Calculations on WMo3S3Se5 in P3m1 (-1.2% biaxial strain in the (0001) plane) with PBE+D3(BJ) yield a strain component in the direction normal to (0001) of 0.459 %.